AlCu₄ [P2₁/m, #11], (100)-oriented surface, 8.4 Å thick film | r2SCAN | work function Φ: 4.2 eV
CdSnAsP [I212121] | r2SCAN+rVV10 | E_form: -0.1 eV atom⁻¹
Bi2Te3-type In₂Te₃, Sn_In center, substitution level 1/14 | r2SCAN+D3(BJ) | energy of substitution: 0.2 eV
MgCa₇C₁₆ [Fmmm, #69] | PBEsol (remark: doubtful) | direction-averaged hole mass mh (harmonic mean): 1.315 m_e
CrRu5 [Cm], (010) surface, 8.0 Å film | r2SCAN | work function Φ: 4.3 eV
NaBC [P6₃/mmc, #194], (112̄0)-oriented surface, 5.6 Å thick film | HLE17 | CBM depth below vacuum: 2.0 eV
CuMn₄Ti₅ [P4/mmm, #123], (101)-oriented surface, 11.6 Å thick film | PBEsol | magnetization M: 0.3 μ_B/atom
Pt₂Hf₃Sc, slab model of the (110) surface, around 8 Å in thickness, indices relative to the ordered structure's axes, outermost Sc exchanged for Li | PBEsol | mean nearest-neighbour (NN) spacing: 2.643 Å | separation of the outermost nuclei along the surface normal: 7.078 Å | minimum distance d_min from a substitution site to any atom in the rest of the slab: 2.827 Å